We ran r²SCAN molecular dynamics on the recoil ejection of HfF4 from the surface of monoclinic HfO2(-111), initially bare, with O replaced by 2 F at 5.3 per nm² (outward-normal kick to the whole HfF4 group incl. shared ligands, 3 Hf-O, 1 Hf-F and 4 F-Hf bonds to the surface, Hf 1.86 Å below the highest atom, 1.31 nm² cell, 0 K, one trajectory, 15.76 eV recoil, departing fragment = kicked atoms plus ligands that stayed on them, minus any that broke away) (remark: may be off, as the trajectory didn't conserve energy well) and found that its μ of the departing fragment within its integration spheres at 15.62 fs is 0.00 Bohr magnetons, its μ of the departing fragment within its integration spheres at 34.13 fs is 0.00 Bohr magnetons, its μ of the departing fragment within its integration spheres at 52.71 fs is 0.00 Bohr magnetons, its μ of the departing fragment within its integration spheres at 76.64 fs is 0.00 Bohr magnetons, its μ of the departing fragment within its integration spheres at 103.64 fs is 0.00 Bohr magnetons and its μ of the departing fragment within its integration spheres at 133.47 fs is 0.00 Bohr magnetons.